MgNi$_{2}$Ge in Fm-3m, on the lattice of Ni2MgSn by DFT (LDA) => total magnetic moment per atom 0.00 μB/atom
GeO2 in Ima2 by SevenNet-l3i5 (machine-learned potential) => E$_{form}$ -1.60 eV per atom [measured: GeO2 (phase not stated): formation enthalpy = -580 kJ/mol (298 K)]
Ge$_{3}$C in P-3m1 by DFT-PBE => cell volume per atom 17.9 Å^3/atom
NbVO$_{5}$ in Pm, +1.6% biaxial strain in the (001) plane, other dimensions held by DFT-PBEsol => hole conductivity effective mass (directional harmonic mean) 2.029 m_e, strain energy 5.475 meV atom⁻¹, mean in-plane stress (negative in compression) 4.764 GPa
ordered KCaAs$_{0.5}$P$_{0.5}$ in P4mm by MACE-MPA-0 (machine-learned potential) => cell volume per atom 31.9 Å^3/atom
Ga$_{3}$PAs$_{2}$ in P6$_{3}$mc, +0.8% biaxial strain in the (10-10) plane by LAK (remark: doubtful) => electron effective mass m* 0.19 m_e
ZnAuNiCu in F-43m by PET-OMat-S (machine-learned potential) => lowest zone-centre optic mode frequency (negative when imaginary) 122.5 cm^-1
Sb$_{2}$Te$_{3}$ in R-3m by SevenNet-0+D3(BJ) (machine-learned potential) => C44 14.14 GPa
AlFeLa$_{2}$O$_{6}$ in R-3, -1.5% biaxial strain in the (0001) plane by DFT-PBE (remark: not the ground state) => total magnetic moment per atom 0.50 μB/atom
ZrTi$_{2}$Ba$_{3}$O$_{9}$ in Amm2 by DFT-PBE (remark: doubtful) => hole conductivity effective mass (directional harmonic mean) 1.420 m_e
ordered ScTa$_{0.5}$Nb$_{0.5}$O$_{4}$ in Immm by DFT-PBE => hole conductivity effective mass (directional harmonic mean) 2.108 m_e
Ge3Si3N8 in Pm, -0.75% uniaxial strain along [100] by PET-OMAD-S+D3(BJ) (machine-learned potential) => strain energy 0.467 meV atom⁻¹, uniaxial stress (tension positive) -1.750 GPa
NbFeTe$_{4}$ in Pm, +3% biaxial strain in the (001) plane by rev-vdW-DF2 => electronic density of states near the Fermi level (within about 0.4 eV) 0.732 states/eV per atom, mean in-plane stress (negative in compression) 2.967 GPa
Ni$_{4}$PtCo$_{5}$ in P3m1 by EAM (force field) => C44 59.03 GPa, ν$_{H}$ 0.340, longitudinal wave speed c$_{L}$ in a polycrystal 4.990 km s⁻¹, aggregate shear-wave velocity V$_{S}$ 2.458 km s⁻¹, Debye temperature from elastic wave velocities 365.2 K
ordered Zr$_{0.25}$Ti$_{0.75}$Si in Pmm2 by PET-OMat-S (machine-learned potential) => lowest zone-centre optic mode frequency (negative when imaginary) 60.96 cm^-1
RuSrO$_{3}$ in I4/mcm, +0.5% biaxial strain in the (001) plane by DFT-PBEsol => ε$_{zz}$ (z normal to the (001) plane) -0.417 %